First-principles data

r²SCAN molecular dynamics predicts that one impact of a neutral 25 eV Cl atom on amorphous SiO₂ surface with a free OH density of 1.4 nm⁻² (incident along the normal, on a line that passes 0.34 Å from O 0.6 Å below the top and 1.46 Å from Si 1.2 Å below the top, slab at 0 K, depths below the host's highest atom, negative above it) (remark: the slab is thin for this impact; one trajectory, not a mean; a learned potential made the glass) has a projectile depth at 0.8 fs of -2.66 Å, a projectile depth at 6.2 fs of -2.03 Å, a projectile depth at 11.5 fs of -1.40 Å, a projectile depth at 17.2 fs of -0.78 Å, a projectile depth at 22 fs of -0.34 Å and a projectile depth at 25 fs of -0.14 Å.